Ag2CoSn (space group P4/nmm), (100) slab, 8.2 Å film by DFT-PBE -> work function 4.39 eV
CuSnO2 (space group P4mm), sheet, 4 layers by rev-vdW-DF2 (remark: doubtful) -> work function 5.27 eV
L12 Pd3Fe, (111) slab, 8.8 Å film by DFT-PBE -> work function 4.87 eV
ordered Hf0.5Ti0.5N (space group P-6m2), (11-20) slab, 7.6 Å film by DFT-PBE -> work function 3.67 eV
C54 TiGe2 (space group Fddd), (001) surface, 10.9 Å film by vdW-DF-cx -> work function 4.17 eV
ZrTi2N3 (space group I4/mmm), (110) slab, 8.8 Å film by DFT-PBE -> work function 2.48 eV
Sc4InN5 (space group C2/m), (100) surface, 13.8 Å film by DFT-PBEsol -> work function 3.46 eV
SrAuSi3 (space group I4mm), (100) surface, 4.4 Å film by DFT (LDA) (remark: doubtful) -> work function 4.04 eV